Simulation summary

gaseous FeF, name: iron monofluoride / binary-encounter-Bethe (BEB) theory on G0W0 levels//ωB97X-D3(BJ) (remark: not checked against measurements; a ground state's spin is unsure) / total EI cross section (10 eV): 0.237 Å² / total EI cross section (12 eV): 0.516 Å² / total EI cross section (15 eV): 1.02 Å² / total EI cross section (20 eV): 2.05 Å² / total EI cross section (30 eV): 3.40 Å² / total EI cross section (50 eV): 4.58 Å²
amorphous InGaO_x (In/Ga = 1/5), O atom (bonded to 3 Ga; 3.37 Å from the defect) at an O vacancy (charge 0; the missing O was bonded to 3 Ga; nearest metals Ga at 1.5 Å, Ga at 2.0 Å, Ga at 2.1 Å, In at 3.5 Å and Ga at 3.7 Å) / LAK on r2SCAN geometries (remark: such values missed their lab check; a learned potential made the glass) / C_Q (e²qQ/h) of ¹⁷O: 5.89 MHz